When an O atom (bonded to 3 In at 2.05 to 2.11 Å) in amorphous In-Ga-Zn oxide (In:Ga:Zn = 3:1:1) (defect-free, quenched sample 7) is calculated with r2SCAN with semicore states (remark: such values missed their lab check; a learned potential made the glass), the quadrupole coupling C_Q of ¹⁷O is 5.76 MHz.
When the first transition state in the aqueous cleavage of the Mo-N bond of MoO2(OH)-NHMoO2OH (a cluster model of the oxidised surface of a nitride of Mo) by H2O2 (keeping its O-O bond) (3 further explicit waters, etchant at 1 mol/L, a path on which the metal first binds the new group; at this point: Mo-O forms) is calculated with B3LYP-D4/C-PCM, the Mo-N distance (bond to the leaving group) is 2.092 Å, the magnitude of the imaginary frequency is 87 cm-1, the Mo-O distance (forming bond) is 3.139 Å and the angle between the forming bond and the bond to the leaving group is 69 degrees.
We ran RPBE on r2SCAN geometries on K on Al's site in Al in Fm-3m (remark: not checked against measurements) and found that its solution energy (against bulk K) is 3.13 eV.
We ran r2SCAN+rVV10 on diamond(100)-(2×1), with one H on each dimer atom, after adsorbing 4.0 HCl per nm² (1.01 nm² cell) (remark: a rebuilt layer, which a real surface needn't reach; from a provisional projection) and found that its mean Cl-H ICOHP (added Cl bonded to 1 H) is -7.55 eV and its mean Cl-H bond order ICOBI (added Cl bonded to 1 H) is 0.85.
We ran PBEsol on a 4-atom Sn cluster on Si(111), with one CH3 on each top Si atom (lowest form found, unreacted with the surface) (remark: the same calculation in r2SCAN+rVV10 missed its lab check; the program warned about an electronic state) and found that its binding energy per atom against free atoms (positive if bound) is 2.55 eV.
When the point defect $\mathrm{Bi_{As}}$ in luzonite-type Ga$_3$AlAs$_4$ (an ordered alloy, in the growth that favours it most, with chemical potentials relative to the elements of 0 eV for Bi and -0.85 eV for As) is calculated with r2SCAN with HSE06 band edges (remark: the defect may not keep this charge in a larger cell; not checked against measurements), the formation energy with Fermi level at valence band top (charge +1) is 1.06 eV.
We ran RPBE on O vacancy close to the Ge(001)/GeO$_2$ interface (5.1 Å into the amorphous GeO2 from interface 2, total charge 0, reaction: Ge-Ge + a free H atom → Ge• + H-Ge, or a bridge of H) (remark: one path at one site in one model; a doubtful saddle; may include a change elsewhere in the stack; no saddle lies above both ends; not checked against measurements) and found that its energy of the transition state relative to the neutral site alone and a free H atom is 0.15 eV.
We ran r2SCAN+rVV10 on a freestanding GaN thin film with (100) surfaces and 8 cation layers derived from the Fm-3m rocksalt structure (2×2 cell, with 2 H2O taken up on each face per 36 Å² cell) (remark: not checked against measurements; it may have no barrier to the lower form; only metastable) and found that its effective coordination number in cation layer 1 (counted from the surface, mean of both faces) is 4.2, its effective coordination number in cation layer 2 (counted from the surface, mean of both faces) is 5.8, its effective coordination number in cation layer 3 (counted from the surface, mean of both faces) is 6.0 and its effective coordination number in cation layer 4 (counted from the surface, mean of both faces) is 6.0.